Calculated properties

At the DFT-HSE06 level, the (100) surface of CaNi2Cu4 in I4/mmm (9.3 Å film) shows a computed energy gap of 0.0 eV.